zircon-type ScPO₄ was studied in PBEsol (remark: doubtful), where its direction-averaged hole mass mh (harmonic mean) equals 2.432 m0.